{"formula": "3C-CSi", "sg": "#216", "case": "nickel substitutional on silicon (Ni_Si), 3C polytype, charge 0, spin 1, about Cs symmetry, nucleus: Si with 4 C at 1.88 to 1.90 Å, 3.1 Å from the atom with the most spin, mean of 2 alike", "xc": "PBEsol on HSE06 geometries", "remark": "the isotropic part lacks core polarization", "isotropic ²⁹Si hyperfine coupling a [MHz]": -4.74, "axial ²⁹Si hyperfine coupling b (A∥ = a + 2b) [MHz]": -0.65}
{"formula": "Si", "case": "boron–nickel defect pair (B_Si–Ni_i), charge 0, spin 1/2, about Cs symmetry, nucleus: Si with 4 Si at 2.36 to 2.38 Å, 2.93 Å from the atom with the most spin, mean of 2 alike", "xc": "r2SCAN on HSE06 geometries", "remark": "another electronic state than HSE06's; the isotropic part lacks core polarization", "isotropic ²⁹Si hyperfine coupling a [MHz]": 0.58, "axial ²⁹Si hyperfine coupling b (A∥ = a + 2b) [MHz]": 0.28}
{"formula": "beta-N4Si3", "case": "carbon–hafnium defect pair (C_Si–Hf_Si), charge -1, spin 1/2, about Cs symmetry, nucleus: Si with 4 N at 1.69 to 1.73 Å, 2.68 Å from the atom with the most spin", "xc": "HSE06", "remark": "the isotropic part lacks core polarization", "isotropic ²⁹Si hyperfine coupling a [MHz]": -94.8, "axial ²⁹Si hyperfine coupling b (A∥ = a + 2b) [MHz]": -5.74}